First-principles data

NbW₃S₆Se₂ in P-6m2, no. 187, neutral missing sulfur atom (site 1 of 3), supercell size: 36 atoms by rev-vdW-DF2 => D(E) averaged from about 0.4 eV below to about 0.4 eV above EF 0.259 states/eV per atom
Zn₂SnSiP₄ in I-4, no. 82, indium incorporated on the silicon sublattice, 1 out of 5 by HSE06 (remark: doubtful: it includes the strain energy of another functional's geometry) => substitution energy 1.35 eV
MgLa2PtO6 in P21/c by EV93 => hole effective mass mh* harmonically averaged over directions 2.125 m_0
YPt₄Ge(001) surface in Pmma, no. 51, d_slab = 20.5 Å by HSE06 (remark: doubtful: it includes the strain energy of another functional's geometry) => surface energy per unit area 0.95 J m-2
Sc₄FeGa, thin film exposing the (010) face, slab thickness of about 12 Å, surface indexed in the ordered cell by r2SCAN => work function Φ 3.35 eV
Ba₇Al₁₃ in P-3m1, no. 164, lanthanum incorporated on the barium sublattice (site 2 of 4), 1 out of 14 by N12 (remark: doubtful: it includes the strain energy of another functional's geometry) => substitution energy -0.89 eV
BaMg5Al2 in Immm, Si substituting for Al, 1 in 16 by r2SCAN => unit-cell edge length a 4.572 Å, unit cell dimension b 8.318 Å, unit-cell parameter c 10.99 Å, doped-site bond distance d_avg, averaged over the 7 nearest neighbours 2.837 Å, relative change in volume per atom -0.674 %
MnAg3Se4 in I-42m, Mo substituting for Mn, 1 in 4 by MACE-MPA-0 (machine-learned potential) => substitution energy -0.02 eV
Pd₆AuSb₂(010) surface in C2/m, no. 12, d_slab = 6.2 Å by r2SCAN => surface energy per unit area 1.14 J m-2
Sc₆InS₄ in P2₁/m, no. 11, neutral missing scandium atom (6-fold site), supercell size: 44 atoms by r2SCAN => mean radial displacement of the defect's first coordination shell (positive outward) 0.003 Å, largest displacement magnitude among host-lattice atoms 0.053 Å
InAl₃P₂Sb₂ in Cm, no. 8 by PBEsol => heat of formation -0.23 eV per atom
RbBi₂Br₇(010) surface in P-1, no. 2, d_slab = 9.1 Å by LDA => ionization energy 6.84 eV
stannite copper zinc germanium selenide, chromium incorporated on the copper sublattice, 1 out of 8 by PBEsol (remark: doubtful: the moment doesn't fit the electron count, so bands are partly filled on this k-mesh) => net spin magnetization integrated over the cell 4.63 Bohr magnetons, maximum atom-resolved spin moment 3.356 Bohr magnetons
SnGeTe₃(010) surface in Ima2, no. 46, d_slab = 18.9 Å by HSE06 (remark: doubtful) => D(E) averaged from about 0.2 eV below to about 0.2 eV above EF 0.148 states/eV per atom
In2Ga2AlAs5 in I-4m2 by r2SCAN => hole effective mass mh* harmonically averaged over directions 0.119 m_0
SrRh₂Ga₂(100) surface in I4/mmm, no. 139, d_slab = 8.6 Å by HISS+SOC => D(E) averaged from about 0.2 eV below to about 0.2 eV above EF 0.223 states/eV per atom